DFT results

Within r2SCAN+D4, Bi2O2Te in #139 is found to have a compression modulus of 82 GPa.
Within r2SCAN, Hf4TlC2Bi3 in #166 is found to have a compression modulus of 65 GPa.